First-principles data

[SCAN+rVV10] Pd2GaSi in P4/mmm: density of states within about 0.2 eV of the Fermi level = 0.288 states/eV per atom, mean Fermi velocity = 8.546 10⁵ m/s
[DFT-LDA] MnAg8 in I4/mmm (remark: not the ground state): density of states within about 0.2 eV of the Fermi level = 0.398 states/eV per atom, spin polarisation near the Fermi level = -32.17 %, largest spin moment on one atom = 4.191 μB
[r2SCAN meta-GGA] cubic intermetallic ScIr2Ga in Fm-3m, No. 225, biaxially strained by -1% in the (110) plane: density of states within about 0.2 eV of the Fermi level = 0.093 states/eV per atom, energy relative to the unstrained cell = 3.757 meV/atom, mean in-plane stress, positive in tension = -4.124 GPa
[DFT-LDA] orthorhombic intermetallic CuAl2 in Immm, No. 71: density of states within about 0.2 eV of the Fermi level = 0.333 states/eV per atom, mean Fermi velocity = 10.84 10⁵ m/s
[MS-PBEl] rhombohedral iron lead fluoride (FePbF6) in R-3, No. 148, fixed FeSnF6 cell: density of states within about 0.2 eV of the Fermi level = 0.138 states/eV per atom, spin polarisation near the Fermi level = -53.44 %, largest spin moment on one atom = 4.097 μB
[vdW-DF-cx] NiAs-type BeTe in P63/mmc: density of states within about 0.2 eV of the Fermi level = 0.167 states/eV per atom, mean Fermi velocity = 5.345 10⁵ m/s, energy relative to the zinc blende structure = 419.5 meV/atom
[HSE06 hybrid DFT] tetragonal intermetallic Sc3Ni2Zn in P4/mmm, No. 123 (remark: doubtful): density of states within about 0.2 eV of the Fermi level = 0.473 states/eV per atom
[r²SCAN+SOC] cubic intermetallic Ag7Sn in Fm-3m, No. 225, biaxially strained by +0.5% in the (111) plane: density of states within about 0.2 eV of the Fermi level = 0.243 states/eV per atom, energy relative to the unstrained cell = 0.496 meV/atom, mean in-plane stress, positive in tension = 0.866 GPa
[optB88-vdW] tetragonal intermetallic PdCo8 in I4/mmm, No. 139, biaxially strained by +3% in the (001) plane: density of states within about 0.2 eV of the Fermi level = 1.198 states/eV per atom, spin polarisation near the Fermi level = -75.13 %, largest spin moment on one atom = 1.691 μB
[DFT-LDA] IrAl7 in Cmmm: density of states within about 0.2 eV of the Fermi level = 0.313 states/eV per atom
[GGA-PBEsol] cubic intermetallic SrMg4Sc in F-43m, No. 216: density of states within about 0.2 eV of the Fermi level = 0.875 states/eV per atom, shear modulus (Hill average) = 19.13 GPa, Young's modulus (Hill average) = 48.67 GPa, elastic constant C11 = 52.18 GPa, elastic constant C12 = 27.27 GPa, elastic constant C44 = 25.51 GPa
[GAM] hexagonal In in P6_3/mmc, No. 194, initial space group P63/mmc (remark: doubtful: the k-mesh, or the interpolation on it, may be too coarse): density of states within about 0.2 eV of the Fermi level = 0.496 states/eV per atom